Simulation summary

compound  space group  case  method  result
monoclinic HfO2  P21/c  La on Hf's site next to Zr on Hf's site, charge 0, spin 1/2, about C1 symmetry, nucleus: Hf with 7 O at 2.02 to 2.29 Å, 3.89 Å from the atom with the most spin  PBEsol on HSE06 geometries  Voronoi atomic spin population ρ 0.006 electrons
α-cristobalite SiO2(101) with 4.9 single silanols per nm²  -  reaction O-H* + Si(OMe)4 + H2O → O-Si(OMe)3* + MeOH + H2O (first ligand exchange), 1.63 nm² cell  r²SCAN+rVV10  zero-point correction to the co-adsorption energy of both molecules before reaction 0.13 eV; ZPE correction to the reaction energy from separated reactants to separated products -0.03 eV